First-principles data

Formula & Space group & System & Method & Remark & Result \\
\hline
amorphous HfO2 with 6.7 OH per nm² & - & C atom (in C7H12HfNO; bonded to 3 H and N; one of 2 alike) of the adsorbed product of the step O-Hf(C5H5)(NMe2)2* + H2O → O-Hf(C5H5)(NMe2)(OH)* + HNMe2 (earlier: HfCp(NMe2)3 binds at O-H and loses NMe2 as HNMe2), coverage 0.84 per nm² & r2SCAN on r2SCAN+rVV10 geometries & one small patch, and a learned potential made the glass; the product may have lower forms & Bader charge of C (ground state) 0.39 e; Bader charge of C (with the core hole, counting its charge) -0.73 e; adsorbate's gain of Bader electrons with the core hole (which overstates the charge transfer) 0.13; range of the initial-state C 1s shifts over the like atoms (highest less lowest) 0.14 eV \\
hydroxylated (0001) surface of wurtzite ZnO with 5.6 bridging OH groups per nm² & - & C atom (in CHO2; bonded to H and 2 O) of the adsorbed product of the step OH* + HCOOH → O2CH* + H2O, surface concentration Γ = 0.92 nm⁻² & r2SCAN on r2SCAN+rVV10 geometries & the slab has an unscreened polarization field; the product may have lower forms & Bader charge of C (ground state) 1.67 e \\
4H-SiC & P6_3mc & B_Si-Ge_Si associate, 4H polytype, charge -1, on the Si site with 4 C at 1.89 to 1.90 Å, atom: C with 1 B at 1.74 Å, 2 Si at 1.88 Å and 1 Ge at 1.96 Å, 1.7 Å from the defect & DFT-r2SCAN & - & Bader charge of C (ground state) -2.30 e; change in the Bader charge of C (from the perfect crystal) 0.47 e \\